{"compound": "Mn4OF6", "space_group": "P42/nmc", "method": "r²SCAN+U", "shear modulus [GPa]": 40.4, "Young's modulus (Y) [GPa]": 108, "Poisson's coefficient ν": 0.34, "density ρ [g cm⁻³]": 4.39, "B [GPa]": 110, "universal anisotropy index (5G_V/G_R + K_V/K_R − 6)": 0.17}
{"compound": "Ge2Ni2PdPt", "space_group": "P4mm, #99", "method": "r2SCAN", "shear modulus [GPa]": 52.8, "Young's modulus (Y) [GPa]": 145, "Poisson's coefficient ν": 0.37, "density ρ [g cm⁻³]": 11.5, "B [GPa]": 189, "universal anisotropy index (5G_V/G_R + K_V/K_R − 6)": 0.50}
{"compound": "wurtz-stannite CdLi2S4Si", "method": "r2SCAN", "shear modulus [GPa]": 18.9, "Young's modulus (Y) [GPa]": 49.6, "Poisson's coefficient ν": 0.31, "density ρ [g cm⁻³]": 2.84, "B [GPa]": 43.7, "universal anisotropy index (5G_V/G_R + K_V/K_R − 6)": 0.24, "measured": "density 2.88 g/cm³ (orthorhombic, X-ray density)"}
{"compound": "Ir3Ta2Ti", "space_group": "Cmmm, #65", "method": "r2SCAN", "shear modulus [GPa]": 103, "Young's modulus (Y) [GPa]": 276, "Poisson's coefficient ν": 0.34, "density ρ [g cm⁻³]": 17.6, "B [GPa]": 278, "universal anisotropy index (5G_V/G_R + K_V/K_R − 6)": 0.56}
{"compound": "Ca2Mg3Pt2Sn", "space_group": "Cm, #8", "method": "r2SCAN", "shear modulus [GPa]": 26.0, "Young's modulus (Y) [GPa]": 68.1, "Poisson's coefficient ν": 0.31, "density ρ [g cm⁻³]": 6.10, "B [GPa]": 58.8, "universal anisotropy index (5G_V/G_R + K_V/K_R − 6)": 1.3}
{"compound": "InPd2Tm2", "space_group": "P4/mbm, #127", "method": "r2SCAN", "shear modulus [GPa]": 38.8, "Young's modulus (Y) [GPa]": 103, "Poisson's coefficient ν": 0.33, "density ρ [g cm⁻³]": 10.5, "B [GPa]": 98.6, "universal anisotropy index (5G_V/G_R + K_V/K_R − 6)": 0.19}
{"compound": "Ti4AuSnN2", "space_group": "P-6m2", "method": "r2SCAN", "shear modulus [GPa]": 83.3, "Young's modulus (Y) [GPa]": 215, "Poisson's coefficient ν": 0.29, "density ρ [g cm⁻³]": 8.05, "B [GPa]": 173, "universal anisotropy index (5G_V/G_R + K_V/K_R − 6)": 0.05}
{"compound": "RhY2Zn", "space_group": "P2_1/m, #11", "method": "r2SCAN", "shear modulus [GPa]": 20.1, "Young's modulus (Y) [GPa]": 55.6, "Poisson's coefficient ν": 0.38, "density ρ [g cm⁻³]": 6.45, "B [GPa]": 77.0, "universal anisotropy index (5G_V/G_R + K_V/K_R − 6)": 0.68}
{"compound": "GeInSe3", "space_group": "P-31m, #162", "method": "r²SCAN+rVV10", "shear modulus [GPa]": 17.8, "Young's modulus (Y) [GPa]": 45.2, "Poisson's coefficient ν": 0.27, "density ρ [g cm⁻³]": 5.50, "B [GPa]": 25.9, "universal anisotropy index (5G_V/G_R + K_V/K_R − 6)": 4.1}
{"compound": "Ni2PdSc4Zn", "space_group": "R-3m, #166", "method": "r2SCAN", "shear modulus [GPa]": 34.6, "Young's modulus (Y) [GPa]": 93.8, "Poisson's coefficient ν": 0.36, "density ρ [g cm⁻³]": 5.77, "B [GPa]": 108, "universal anisotropy index (5G_V/G_R + K_V/K_R − 6)": 0.39}
{"compound": "YZrPd6", "space_group": "P4/mmm", "method": "r2SCAN", "shear modulus [GPa]": 74.9, "Young's modulus (Y) [GPa]": 194, "Poisson's coefficient ν": 0.30, "density ρ [g cm⁻³]": 10.3, "B [GPa]": 159, "universal anisotropy index (5G_V/G_R + K_V/K_R − 6)": 0.20}
{"compound": "Au4Ca3P2", "space_group": "C2/m, #12", "method": "r2SCAN", "shear modulus [GPa]": 33.7, "Young's modulus (Y) [GPa]": 88.0, "Poisson's coefficient ν": 0.30, "density ρ [g cm⁻³]": 8.37, "B [GPa]": 68.2, "universal anisotropy index (5G_V/G_R + K_V/K_R − 6)": 0.59}